formula, space group, case, theory, result, measured
Mg3NTe2, P-3m1, -, r²SCAN+rVV10, average volume per atom 19.3 Å³ per atom, -
BeAl2GeN4, Pc, -, r2SCAN, average volume per atom 9.8 Å³ per atom, -
EuNi3N3, P6/mmm, -, r2SCAN, density 7.29 g cm⁻³; energy relative to the most stable decomposition products 559 meV atom⁻¹; E_coh 4.15 eV/atom; total DOS at the Fermi energy 0.84 per eV per atom, -
SrO, P6222, -, DD-r²SCANH with spin-orbit coupling, computed energy gap 5.35 eV, SrO (Fm-3m): band gap 5.8 eV
WOs3, P63/mmc, -, r2SCAN, density 21.68 g cm⁻³; energy relative to the most stable decomposition products -4 meV atom⁻¹; E_coh 8.13 eV/atom; total DOS at the Fermi energy 0.79 per eV per atom, -
MgTi2V2N5, C2/m, -, r2SCAN, total magnetic moment per atom 0.00 Bohr magnetons per atom, -
zinc-blende BeO, -, -, r2SCAN, optical dielectric constant calculated with r2SCAN 2.96, "BeO (wurtzite, P63mc): electronic permittivity 3"
alpha-TeO2, P41212, -, r2SCAN, bulk modulus K 40 GPa, "bulk modulus 45 GPa (paratellurite, 298 K, adiabatic)"
K2SnO3, Pnma, (1 2 0)-oriented surface, r2SCAN, surface energy γ 0.63 J/m², -
Mg3Mn2N4, R-3m, -, r2SCAN, density 4.26 g cm⁻³; energy relative to the most stable decomposition products 126 meV atom⁻¹; E_coh 4.12 eV/atom; total DOS at the Fermi energy 0.15 per eV per atom, -
RaTiF6, F-43m, -, PBEsol, bulk modulus K 27 GPa, -
MgFe2Ni3Sb3, Imm2, -, r2SCAN, density 7.29 g cm⁻³; energy relative to the most stable decomposition products 59 meV atom⁻¹; E_coh 3.83 eV/atom; total DOS at the Fermi energy 0.47 per eV per atom, -